Simulation summary

| Compound | Symmetry | System | Functional | Remark | Ionization energy [eV] |
|---|---|---|---|---|---|
| InGa2AlS6 | C2/c | (001) surface, 6.2 Å film | DFT (PBEsol) | - | 6.4 |
| ZrPbO4 | I41md | (110) surface, 9.8 Å film | TASK | - | 7.9 |
| InCd₂NaS₄ | I-42m | (100) surface plane, 15.1-Å-thick slab | hybrid DFT (HSE06) | - | 6.5 |
| Sn₃S₂Se₄ | - | freestanding sheet | DFT (LDA) | - | 6.2 |
| ordered Sn₀.₂₅Si₀.₂₅Ge₀.₅ | Imm2 | (010) surface plane, film thickness: 13.6 Å, termination: H | hybrid DFT (HSE06) | - | 4.4 |
| AgZnGaTe3 | Cm | (010) surface, 10.8 Å film | SCAN | - | 5.3 |
| BiVO₃ | Pnma | (100) surface plane, 11.2-Å-thick slab | MS-B86bl | - | 3.7 |
| GaHgTeI | - | Cd on the Ga site (Cd_Ga) in a sheet, 1/9 substitution | r2SCAN+rVV10 | doubtful | 5.5 |
| BaHfSe3 | Cmcm | (001) surface, 7.8 Å film | DFT (PBEsol) | - | 4.5 |
| PtSSe | P-3m1 | sheet, 3 layers | r2SCAN+rVV10 | doubtful | 5.1 |
| Li4CaSb2 | R-3m | (11-20) surface, 9.3 Å film | hybrid DFT (HSE06) | - | 4.3 |
| In₂SbBi | I-42d | (110) surface plane, 9.4-Å-thick slab | DFT (LDA) | - | 4.4 |
| Zr₃Sn₂Se₈ | C2/m | (110) surface plane, 6.7-Å-thick slab | hybrid DFT (HSE06) | - | 5.6 |
| SnPb₄Se₂Te₃ | Imm2 | (010) surface plane, 6.3-Å-thick slab | DFT (PBEsol) | - | 4.2 |
| CsSbF4 | C2 | (100) surface, 3.8 Å film | HSE03 | - | 7.5 |
| Fr4OCl2 | I4/mmm | (100) surface, 8.7 Å film | HISS | - | 3.0 |
| CdPb₂S₃ | Imm2 | (100) surface plane, 10.6-Å-thick slab | DFT (LDA) | - | 4.7 |
| silicon diarsenide | - | neutral Si vacancy (V_Si) (site 2 of 2) in a sheet, periodic cell with 48 atoms | vdW-DF3-opt1 | - | 5.5 |
| Zn₂CdMgTe₄ | P3m1 | (11-20) surface plane, 6.6-Å-thick slab | HISS | - | 6.3 |
| barium magnesium fluoride | Cmcm | (010) surface plane, 14.4-Å-thick slab | r2SCAN+SOC | - | 8.7 |
| lanthanum dititanate | C2/m | (110) surface plane, 5.8-Å-thick slab | DFT (PBEsol) | - | 6.1 |
| Sr₂OPo | P4/nmm | (100) surface plane, 9.6-Å-thick slab | rev-vdW-DF2 | - | 3.8 |
| barium indate | C2/m | (001) surface plane, 11.9-Å-thick slab | DFT (PBEsol) | - | 4.9 |
| AuLiS₂ | C2/m | (100) surface plane, 13.4-Å-thick slab | HSEsol | - | 6.5 |
| Mg₂SrO₃ | Immm | (010) surface plane, 4.1-Å-thick slab | MVS | - | 5.2 |
| Al6PAs5 | Cm | (010) surface, 18.0 Å film | DFT (LDA) | - | 5.6 |
| ordered MgSe₀.₅Te₀.₅ | P3m1 | (11-20) surface plane, 8.8-Å-thick slab | DFT (r2SCAN) | - | 6.2 |
| nickel tungstate | P2/c | (010) surface plane, 5.6-Å-thick slab | DFT (r2SCAN) | not the ground state | 7.9 |
| Al₂InAs₃ | Pmn2₁ | (100) surface plane, 8.2-Å-thick slab | DFT (r2SCAN) | - | 5.5 |
| BaAlSnH | P3m1 | (11-20) surface, 4.6 Å film | mTASK | - | 3.3 |
| Cs₅HF₄ | I4/m | (110) surface plane, 20.1-Å-thick slab | HSE12s | - | 3.6 |
| PtZrSSe₃ | Cm | freestanding sheet, 1 monolayer | HSE06+D3 | doubtful | 5.9 |